Relaxed structures from a DFT study of atomic Cl adsorbed on Rh(111) precovered with 9.9 AlCl per nm²

They can include metastable forms and reference structures, such as a clean host or a free molecule. Learned potentials proposed many of the starting structures, and made any amorphous part.

A slab (Al10Cl11Rh64), relaxed in rev-vdW-DF2 with the first 32 atoms held:
85
Lattice="10.7803 0 0 -5.3901 9.336 0 0 0 25" pbc="T T F"
Rh 0 1.556 6
Rh 2.695 1.556 6
Rh 5.39 1.556 6
Rh 8.085 1.556 6
Rh -1.347 3.89 6
Rh 1.347 3.89 6
Rh 4.043 3.89 6
Rh 6.738 3.89 6
Rh -2.695 6.224 6
Rh 0 6.224 6
Rh 2.695 6.224 6
Rh 5.39 6.224 6
Rh -4.043 8.558 6
Rh -1.348 8.558 6
Rh 1.348 8.558 6
Rh 4.043 8.558 6
Rh 1.347 0.778 8.2
Rh 4.043 0.778 8.2
Rh 6.738 0.778 8.2
Rh 9.433 0.778 8.2
Rh 0 3.112 8.2
Rh 2.695 3.112 8.2
Rh 5.39 3.112 8.2
Rh 8.085 3.112 8.2
Rh -1.347 5.446 8.2
Rh 1.347 5.446 8.2
Rh 4.043 5.446 8.2
Rh 6.738 5.446 8.2
Rh -2.695 7.78 8.2
Rh 0 7.78 8.2
Rh 2.695 7.78 8.2
Rh 5.39 7.78 8.2
Rh -0.004 0.026 10.371
Rh 2.693 0.025 10.37
Rh -1.329 2.327 10.372
Rh 1.347 2.334 10.403
Rh 4.02 2.323 10.37
Rh 6.736 2.346 10.384
Rh -2.687 4.663 10.367
Rh 0.015 4.656 10.372
Rh 2.671 4.658 10.371
Rh 5.376 4.663 10.367
Rh -4.046 7.017 10.367
Rh -1.359 6.997 10.384
Rh 1.346 7.009 10.396
Rh 4.051 6.997 10.385
Rh 0.002 9.335 10.392
Rh 2.688 9.334 10.396
Rh 4.037 3.89 12.55
Rh -4.045 8.562 12.55
Rh 5.397 1.566 12.584
Rh 8.065 1.567 12.577
Rh -1.355 3.894 12.554
Rh 6.73 3.881 12.566
Rh -2.691 6.235 12.566
Rh -0.02 6.236 12.577
Rh 2.709 6.233 12.582
Rh 5.379 6.231 12.573
Rh -1.352 8.547 12.584
Rh 4.042 8.542 12.582
Rh -0.03 1.545 12.745
Rh 1.343 3.922 12.745
Rh 2.717 1.543 12.757
Rh 1.346 8.559 12.904
Cl 6.731 5.449 14.414
Al 6.733 1.028 14.542
Al 9.153 2.413 14.543
Al -0.209 4.871 14.544
Al 2.89 4.869 14.545
Al -0.219 7.66 14.542
Al 2.905 7.659 14.544
Al 5.314 9.067 14.544
Al 1.34 2.338 14.577
Al 4.316 2.414 14.551
Al -2.628 9.059 14.551
Cl -1.635 4.055 16.145
Cl 4.316 4.058 16.147
Cl -4.052 8.236 16.147
Cl 3.958 0.826 16.191
Cl 9.497 0.824 16.185
Cl 1.34 5.365 16.186
Cl 6.729 1.915 16.524
Cl -0.99 7.217 16.523
Cl 3.669 7.217 16.528
Cl 1.336 2.339 16.723

A slab (Al10Cl10Rh64), relaxed in rev-vdW-DF2 with the first 32 atoms held:
84
Lattice="10.7803 0 0 -5.3901 9.336 0 0 0 25" pbc="T T F"
Rh 0 1.556 6
Rh 2.695 1.556 6
Rh 5.39 1.556 6
Rh 8.085 1.556 6
Rh -1.347 3.89 6
Rh 1.347 3.89 6
Rh 4.043 3.89 6
Rh 6.738 3.89 6
Rh -2.695 6.224 6
Rh 0 6.224 6
Rh 2.695 6.224 6
Rh 5.39 6.224 6
Rh -4.043 8.558 6
Rh -1.348 8.558 6
Rh 1.348 8.558 6
Rh 4.043 8.558 6
Rh 1.347 0.778 8.2
Rh 4.043 0.778 8.2
Rh 6.738 0.778 8.2
Rh 9.433 0.778 8.2
Rh 0 3.112 8.2
Rh 2.695 3.112 8.2
Rh 5.39 3.112 8.2
Rh 8.085 3.112 8.2
Rh -1.347 5.446 8.2
Rh 1.347 5.446 8.2
Rh 4.043 5.446 8.2
Rh 6.738 5.446 8.2
Rh -2.695 7.78 8.2
Rh 0 7.78 8.2
Rh 2.695 7.78 8.2
Rh 5.39 7.78 8.2
Rh -0.004 0.025 10.375
Rh 2.693 0.025 10.373
Rh 5.391 -0.001 10.398
Rh -1.329 2.327 10.376
Rh 1.347 2.335 10.405
Rh 4.02 2.323 10.373
Rh 6.736 2.33 10.363
Rh -2.691 4.666 10.37
Rh 0.015 4.656 10.376
Rh 2.672 4.659 10.375
Rh 5.379 4.665 10.37
Rh -4.046 7.013 10.37
Rh -1.345 7.006 10.363
Rh 1.345 7.011 10.4
Rh 4.035 7.007 10.364
Rh 2.686 9.334 10.4
Rh 6.726 3.923 12.544
Rh -2.729 6.218 12.544
Rh 5.413 6.211 12.548
Rh 5.398 1.575 12.589
Rh 8.057 1.577 12.581
Rh -1.382 3.91 12.555
Rh 4.058 3.901 12.553
Rh -0.032 6.237 12.581
Rh 2.719 6.233 12.585
Rh -4.045 8.539 12.553
Rh -1.36 8.541 12.59
Rh 4.047 8.533 12.585
Rh -0.032 1.547 12.741
Rh 1.34 3.922 12.741
Rh 2.713 1.546 12.752
Rh 1.346 8.559 12.892
Al 6.732 1.017 14.541
Al 9.136 2.429 14.541
Al -0.231 4.877 14.541
Al 2.908 4.874 14.543
Al -0.21 7.665 14.541
Al 2.896 7.664 14.543
Al 5.318 9.048 14.543
Al 1.338 2.34 14.579
Al 4.33 2.431 14.552
Al -2.635 9.04 14.552
Cl -1.77 4.134 16.087
Cl 4.446 4.138 16.093
Cl -4.055 8.085 16.093
Cl 3.898 0.862 16.186
Cl 9.55 0.858 16.178
Cl 1.337 5.305 16.178
Cl 6.726 1.786 16.567
Cl -0.879 7.287 16.568
Cl 3.552 7.285 16.573
Cl 1.332 2.343 16.731
